We ran vdW-DF2 on monoclinic Sr₂Pb₄I₁₁Br (Pm) and found that its calculated bandgap is 2.3 eV. When BaLaZn4 (P6/mmm) is calculated with vdW-DF3-opt2 (remark: doubtful: it includes the strain energy of another functional's geometry), the formation energy is -0.3 eV atom⁻¹.